Simulation summary

Within hybrid DFT (HSE06), tetragonal Ag₄IrCu in I422 is found to have a formation energy from the elements of 0.4 eV per atom.

Within DFT (PBEsol), orthorhombic BaGa₂O₄ in Ama2 is found to have a formation energy from the elements of -2.3 eV per atom.

tetragonal HfZn₂Si in P4/mmm was studied in vdW-DF2, where its formation energy from the elements equals -0.1 eV per atom.

Within PET-OMAD-S (machine-learned potential), MgHg2Zn2Te5 in Imm2 is found to have a formation energy from the elements of -0.4 eV per atom.

tetragonal AgAlSe₂ in P4̄m2 was studied in r2SCAN+D3(BJ)-ATM, where its formation energy from the elements equals -0.7 eV per atom.

Within LAK, trigonal Ba₂NiPt₂ in P3̄m1 (remark: doubtful: it includes the strain energy of another functional's geometry) is found to have a formation energy from the elements of -0.5 eV per atom.

Within hybrid DFT (HSE06), cubic MgRhAgGa in F4̄3m is found to have a formation energy from the elements of -0.4 eV per atom.

Within rev-vdW-DF2, cubic Ba₂LaPdO₆ in Fm3̄m (remark: doubtful: it includes the strain energy of another functional's geometry) is found to have a formation energy from the elements of -2.3 eV per atom.

tetragonal Hf₂Ge in I4/mcm was studied in r2SCAN+SOC, where its formation energy from the elements equals -0.7 eV per atom.

Within SCAN, orthorhombic Zr₂ZnAl in Pmmm is found to have a formation energy from the elements of -0.4 eV per atom.

Within DFT (LDA), rhombohedral Y₂AlC in R3̄m is found to have a formation energy from the elements of -0.3 eV per atom.

Within BEEF-vdW, In4AuSb5 in I-4 is found to have a formation energy from the elements of 0.0 eV per atom.

Within DFT (r2SCAN), monoclinic In₃GaS₂Se₄ in Cm is found to have a formation energy from the elements of -0.7 eV per atom.

Within DFT (LDA), triclinic Hg₂MnZnS₂Se₂ in P1 (remark: doubtful: it includes the strain energy of another functional's geometry) is found to have a formation energy from the elements of -0.4 eV per atom.

Within rVV10, trigonal Mo₂RhS₂Se₄ in P3m1 is found to have a formation energy from the elements of -0.4 eV per atom.

AgCuZnPbTe4 in I-4 was studied in DFT (PBEsol), where its formation energy from the elements equals -0.1 eV per atom.

Within DFT (r2SCAN), trigonal Hg₂PbSSe₂ in P3m1 is found to have a formation energy from the elements of -0.3 eV per atom.

orthorhombic ordered ScAs₀.₂₅Sb₀.₇₅ in Cmmm was studied in DFT (PBEsol), where its formation energy from the elements equals -1.1 eV per atom.

Within r2SCAN+rVV10, rhombohedral SnGeIn₂S₅ in R3m is found to have a formation energy from the elements of -0.6 eV per atom.

Within DFT (r2SCAN), trigonal NbTa₃CN₃ in P3m1 is found to have a formation energy from the elements of -1.1 eV per atom.

Within PET-MAD-S 1.6 (machine-learned potential), rhombohedral ordered InP₀.₄Sb₀.₆ in R3m is found to have a formation energy from the elements of -0.2 eV per atom.

Au6Cu in P4/mmm was studied in SOGGA, where its formation energy from the elements equals 0.1 eV per atom.

Within hybrid DFT (HSE06), monoclinic ZrHfSe₂Te₂ in P2/m (remark: doubtful: it includes the strain energy of another functional's geometry) is found to have a formation energy from the elements of -1.3 eV per atom.

tetragonal PbGeTe₄ in I422 was studied in OFR2, where its formation energy from the elements equals 0.0 eV per atom.

Within MACE-MPA-0 (machine-learned potential), trigonal Sc₆Sn₂O in P3̄m1 is found to have a formation energy from the elements of -1.1 eV per atom.

Within DFT (PBEsol), monoclinic Ba₂CaNbO₆ in C2/m is found to have a formation energy from the elements of -2.8 eV per atom.

Within PET-MAD-S 1.6 (machine-learned potential), tetragonal CsRbAg₂S₂ in P4mm is found to have a formation energy from the elements of -0.8 eV per atom.

Within PET-OMat-S (machine-learned potential), Pd2CuSn in P4/mmm is found to have a formation energy from the elements of -0.4 eV per atom.

tetragonal Al₂S₂Te in I4₁md was studied in hybrid DFT (HSE06), where its formation energy from the elements equals -1.0 eV per atom.

Within hybrid DFT (HSE06), SrCoO2 in P3121 is found to have a formation energy from the elements of -2.1 eV per atom.

trigonal W₂Re₂S₇Se in P3m1 was studied in DFT (r2SCAN) (remark: doubtful: it includes the strain energy of another functional's geometry), where its formation energy from the elements equals -0.6 eV per atom.

Within SCAN, rhombohedral Cs₂TeN₂ in R3̄m is found to have a formation energy from the elements of -0.7 eV per atom.